ScTiNi4 [F-43m, no. 216] by r²SCAN => mass density 7.079 g cm⁻³, mean nearest-neighbor separation 2.520 Å, lattice parameter a 6.749 Å, Ti-site bond length averaged over the 16 nearest neighbours 2.829 Å
AlGaNAs [Pmc21] by r²SCAN => mass density 4.838 g cm⁻³, mean nearest-neighbor separation 2.079 Å, lattice parameter a 3.535 Å, b-axis lattice constant 6.192 Å, cell parameter along the c axis 5.821 Å, average distance from Al to its 2 nearest neighbors 1.976 Å
ScMn3Pb2 [P-3m1, no. 164] by PBEsol (remark: not the ground state) => mass density 9.626 g cm⁻³, mean nearest-neighbor separation 2.621 Å, lattice parameter a 4.168 Å, cell parameter along the c axis 7.155 Å, average distance from Sc to its 11 nearest neighbors 3.263 Å, average distance from Mn to its 11 nearest neighbors 2.765 Å
HfW2Si6 [C222] by r²SCAN => mass density 9.330 g cm⁻³, mean nearest-neighbor separation 2.549 Å, lattice parameter a 4.797 Å, b-axis lattice constant 8.141 Å, cell parameter along the c axis 6.514 Å, W-site bond length averaged over the 10 nearest neighbours 2.673 Å
ZnCd3S4 [P63mc] by r²SCAN => mass density 4.627 g cm⁻³, mean nearest-neighbor separation 2.414 Å, lattice parameter a 8.136 Å, cell parameter along the c axis 6.647 Å, average distance from Cd to its 4 nearest neighbors 2.542 Å, average distance from Zn to its 4 nearest neighbors 2.349 Å
Rb5InC2O6F2 [Pm] by r²SCAN => mass density 3.873 g cm⁻³, mean nearest-neighbor separation 1.949 Å, lattice parameter a 7.450 Å, b-axis lattice constant 6.006 Å, cell parameter along the c axis 7.573 Å, ∠(a, c) of the conventional cell 117.6 degrees
HfPtSi [F-43m], +1% uniaxial strain along [001] by r²SCAN => mass density 11.94 g cm⁻³, mean nearest-neighbor separation 2.628 Å, d_min(Si–first shell) 2.628 Å, longest Si–neighbour distance in the first coordination sphere 2.628 Å, average lateral strain -0.354 %
Y2Zr2Ir4AlGa [C222, no. 21] by r²SCAN => mass density 10.27 g cm⁻³, mean nearest-neighbor separation 2.714 Å, lattice parameter a 5.796 Å, b-axis lattice constant 11.79 Å, cell parameter along the c axis 5.799 Å, average distance from Al to its 8 nearest neighbors 2.756 Å